Computed values

orthorhombic BrLuS (Pmmn) by r2SCAN => total magnetic moment per atom 0.00 μB per atom
rhombohedral Se3Sn2Tl2 (R-3m) by PBE => total magnetic moment per atom 0.00 μB per atom
delta-tripotassium hexafluoroaluminate by r2SCAN => total magnetic moment per atom 0.00 μB per atom
Li2CaZn (Fm-3m) by PBEsol => total magnetic moment per atom 0.00 μB per atom
cubic AlF6H8N2Na (Fm-3m) by r2SCAN => total magnetic moment per atom 0.00 μB per atom
orthorhombic HoIO4 (Pca21) by r²SCAN+D4 (remark: 4f moments left out) => total magnetic moment per atom 0.00 μB per atom
LiZnF3 (R3c) by r2SCAN => total magnetic moment per atom 0.00 μB per atom
orthorhombic BeBrCl (Cmc21) by r²SCAN+rVV10 => total magnetic moment per atom 0.00 μB per atom
monoclinic HK2O4Ta (Cm) by r2SCAN => total magnetic moment per atom 0.00 μB per atom
monoclinic CaI3NZr (P21/c) by r²SCAN+rVV10 => total magnetic moment per atom 0.00 μB per atom
triclinic Cs4S5Te (P1) by r2SCAN => total magnetic moment per atom 0.00 μB per atom
rhombohedral LiP4Ti3 (R-3m) by r2SCAN => total magnetic moment per atom 0.00 μB per atom
hexagonal FH3Li4 (P-6m2) by PBEsol => total magnetic moment per atom 0.00 μB per atom
YTiO3Cl (P4/nmm) by r2SCAN => total magnetic moment per atom 0.00 μB per atom
tetragonal AlCaDyO4 (I4mm) by r2SCAN (remark: 4f moments left out) => total magnetic moment per atom 0.00 μB per atom
CuMnP2S6 (C2) by r²SCAN+rVV10 => total magnetic moment per atom 0.00 μB per atom
Rb2TiP2 (Ibam) by r2SCAN => total magnetic moment per atom 0.00 μB per atom
rhombohedral BaZr(BO3)2 (barium zirconium borate) (R-3) by r2SCAN => total magnetic moment per atom 0.00 μB per atom
Na3N (Pm-3m) by r2SCAN => total magnetic moment per atom 0.00 μB per atom
rhombohedral Ag2Sn2SrTe4 (R-3m) by r2SCAN => total magnetic moment per atom 0.00 μB per atom
monoclinic Cl2ILa (P21/m) by r²SCAN+rVV10 => total magnetic moment per atom 0.00 μB per atom
trigonal Cr6InO24Rb2Tl3 (P-3) by r²SCAN+rVV10 => total magnetic moment per atom 0.00 μB per atom
Li3ZnGa2 (I41/amd) by r2SCAN => total magnetic moment per atom 0.00 μB per atom
trigonal AgAsPYZn (P3m1) by r2SCAN => total magnetic moment per atom 0.00 μB per atom
tetragonal SrLaAlO4 (LSAO) (I4mm) by r2SCAN => total magnetic moment per atom 0.00 μB per atom
orthorhombic SbSBr (antimony sulfide bromide) (Pnma) by r²SCAN+rVV10 => total magnetic moment per atom 0.00 μB per atom
monoclinic Ni4P4V3 (Pm) by r2SCAN (remark: the magnetic order is undecided) => total magnetic moment per atom 0.28 μB per atom
hexagonal HfRbS2 (P63/mmc) by r²SCAN+rVV10 => total magnetic moment per atom 0.00 μB per atom
Li8PtN2 (P6/mmm) by r²SCAN+rVV10 => total magnetic moment per atom 0.00 μB per atom
monoclinic AsO6Sb3 (P21) by r²SCAN+rVV10 => total magnetic moment per atom 0.00 μB per atom
Li2CaGeO4 (I-42m) by PBEsol => total magnetic moment per atom 0.00 μB per atom
trigonal HgPb4Te5 (P3m1) by r²SCAN+rVV10 => total magnetic moment per atom 0.00 μB per atom